Calculated properties

With r²SCAN+rVV10, we obtain for the reaction O-H* + Mo(NtBu)2(NMe2)2 → O-Mo(NtBu)(NHtBu)(NMe2)2* (addition across a double bond) on α-cristobalite SiO2(101) with single silanols (one OH per surface Si) at 4.9 per nm² (surface cell area 1.63 nm²) (remark: not checked against measurements) an Ea from the adsorbed state of 0.38 eV, a TS energy vs. separated reactants of -0.82 eV, an activation energy of the reverse reaction of 0.57 eV and a ΔE‡_overall, largest rise from any state to a subsequent one of 0.38 eV. With RPBE//r²SCAN+rVV10, we obtain for the reaction SiHCl(g) + H* → SiH2Cl* (insertion in a surface bond) at a surface Si atom on H-covered Si(110) (1.25 nm² cell) (remark: not checked against measurements) an Ea from the adsorbed state of 0.18 eV, a TS energy vs. separated reactants of 0.00 eV and an activation energy of the reverse reaction of 1.70 eV.